First-principles data

tetragonal Ba3HfZrO7 (I4mm) by MACE-MPA-0 (machine-learned potential) → VRH shear modulus G 65.21 GPa, aggregate Young's modulus Y (VRH) 166.2 GPa, C11 232.2 GPa, C12 64.99 GPa, C13 72.96 GPa, C33 218.6 GPa